DFT results

[N12] V3Cr5 (#65): average DOS within approximately ±0.4 eV of the Fermi level = 0.822 states/eV per atom
[WC] Mg2SiO4 (Cmc21), Mo substituting for Si, 1 in 6 (remark: doubtful: it includes the strain energy of another functional's geometry): substitution energy E_sub = 3.68 eV
[HSE06] Si2Te, nanosheet: EA = 4.13 eV
[GGA-PBEsol] K2NaBi (#194), neutral K vacancy, 32-atom cell (remark: doubtful: the moment doesn't fit the electron count, so bands are partly filled on this k-mesh): net magnetic moment of the simulation cell (spin only) = 0.548 μ_B, largest local magnetic moment (spin contribution) = 0.073 μ_B
[GGA-PBEsol] Cu2Sn3 (#167), (0001) surface, 10.5 Å film: surface formation energy = 0.97 J/m²
[optB86b-vdW] Cs2VCl4Br2 (#139): average DOS within approximately ±0.4 eV of the Fermi level = 0.456 states/eV per atom, spin polarisation near the Fermi level = 98.91 %, largest local magnetic moment (spin contribution) = 1.034 μ_B
[HSE06] Pd7Ni5, (100)-oriented slab, about 11 Å thick, with Au for the outermost Ni (remark: doubtful): workfunction = 4.84 eV
[HSE06] CaLa2InO (P2/m), Al substituting for In, 1 in 6: average DOS within approximately ±0.4 eV of the Fermi level = 0.418 states/eV per atom
[GGA-PBEsol] SnPo (F-43m): average DOS within approximately ±0.2 eV of the Fermi level = 0.367 states/eV per atom, mean carrier speed at the Fermi energy = 4.571 10⁵ m/s
[r²SCAN] CsAuTe, (001)-oriented slab, about 14 Å thick: EA = 1.96 eV
[OFR2] zinc blende cadmium sulphide, S-site C, 1 in 16 (remark: doubtful: it includes the strain energy of another functional's geometry): substitution energy E_sub = 6.25 eV
[SOGGA] Co3NiSiGe (#31), (100) surface, 3.7 Å film: average DOS within approximately ±0.2 eV of the Fermi level = 1.176 states/eV per atom, spin polarisation near the Fermi level = -50.80 %, largest local magnetic moment (spin contribution) = 1.371 μ_B